{"formula": "hexagonal GaN", "case": "gallium-site cadmium neighboring gallium-site calcium, charge -1, spin 1/2, about Cs symmetry, nucleus: N with 4 Ga at 1.93 to 1.96 Å, 2.91 Å from the atom with the most spin, mean of 2 alike", "xc": "DD-PBE0 on HSE06 geometries", "isotropic ¹⁴N hyperfine coupling a [MHz]": 2.32, "axial ¹⁴N hyperfine coupling b (A∥ = a + 2b) [MHz]": 2.25, "quadrupole coupling eQVzz/h of ¹⁴N [MHz]": 0.30, "net spin on the atom (in its Voronoi cell) [electrons]": 0.038}
{"formula": "aqueous cleavage of the Sn-O bond of Sn(OH)3-OGa(OH)2(H2O) (a cluster model of an oxide of In, Ga, Zn or Sn, such as IGZO or ITO) by oxalic acid", "case": "1 M etchant, 3 more waters treated explicitly, bond from the metal to the incoming group forms first", "xc": "ωB97M-V/C-PCM//B3LYP-D4", "remark": "this method missed its lab check; no saddle was found, so a constrained structure stands in for it; includes the metal's uptake of water; the metal may hold too few waters; forms with a further bridge, which can be much lower, were left out", "Gibbs energy of the third transition state relative to the separated reactants (Sn-O breaks, 25 °C) [kJ/mol]": -83.0}
{"formula": "the reactant complex of the gas-phase abstraction WOCl4 + GeH3 → WOCl3 + GeH3Cl", "case": "doublet", "xc": "r²SCAN-D4//ωB97X-D3(BJ)", "remark": "not checked against measurements; strong spin-orbit coupling is left out", "enthalpy at 298 K relative to the separated reactants [kJ/mol]": -24.5}
{"formula": "amorphous Nb2O5 network", "case": "reaction Nb-O + H2 → Nb-H + H-O of one molecule with one Nb-O bond, at one Nb–O–Nb bridge of 99° chosen for a low-energy transition state and product, scissile bond 1.88 Å, 5 O around the attacked Nb, 2 Nb around the leaving O", "xc": "PBE0-D3(BJ) on r²SCAN+rVV10 geometries", "remark": "barely checked against measurements; a learned potential made the glass; probably about 0.2 eV too low, to judge by coupled cluster on molecules; the search is unsure in glasses with a metal; reducing the cations instead may be far more favourable; the attacked bond doesn't fully break", "transition-state energy (relative to the free gas and the empty glass) [eV]": 0.92, "activation barrier (from the molecule's lowest state beside the bond) [eV]": 0.54}
{"formula": "Au self-diffusion along the Σ9 (114)[1-10] symmetric tilt grain boundary in fcc Au", "xc": "DFT (r2SCAN)", "remark": "this method missed its lab check", "migration barrier of the Au vacancy (along [1-10]) [eV]": 0.18, "migration barrier of the Au vacancy (along [22-1]) [eV]": 0.34, "migration barrier of the Au self-interstitial (along [1-10]) [eV]": 0.04}
{"formula": "amorphous Si3N4 with NH2 and NH surface densities of 4.3 and 4.3 nm⁻²", "case": "etch step (*N)2(*NH)SiF + HF(g) + HF(g) → (*N)2SiF2 + *NH2 + HF(g) (HF breaking the Si-N back bond (to *NH), with a second HF as the proton's relay), at the silicon atom that originally has one 1.61 Å Si-F bond and 1.70, 1.78 and 1.82 Å Si-N bonds, losing the 1.70 Å bond, 1.16 nm² per cell", "xc": "r²SCAN+rVV10", "remark": "one patch of a glass that a learned potential made; one site of one small amorphous model; the saddle covers only a later part of the step; the surface is metastable, as it has a lower form", "zero-point correction to the transition-state energy (relative to the separated reactants) [eV]": 0.19}
{"formula": "substitutional Sn on an Ga site with added H near the amorphous Al2O3/amorphous InGaZnO4 interface", "case": "depth in a-InGaZnO4 = 2.5 Å, relative to interface 2", "xc": "HISS", "remark": "one site in one model; not checked against measurements", "passivation reaction energy (negative if exothermic) exchanging atoms with H2 molecules (Fermi level at mid-gap of amorphous InGaZnO4) [eV]": -1.78}
{"formula": "Si–Br bond-breaking reaction of Si(SiH3)3–Br, a cluster model for Si following halogen-based etching, with OH⁻(aq)", "case": "microsolvated by 2 additional H2O, c(etchant) = 1 mol/L, direct path without an adduct", "xc": "ωB97M-V/SMD//B3LYP-D4", "remark": "this method missed its lab check; rough, as its top isn't a saddle", "Gibbs energy barrier at 25 °C (largest rise from the reactants or any minimum reached first) [kJ/mol]": 32.3, "log10 of the Eyring rate per bond in s⁻¹ (25 °C, 1 mol/L of etchant)": 7.1, "log10 of the second-order Eyring rate constant per bond in L mol⁻¹ s⁻¹ (25 °C, dilute limit)": 7.1}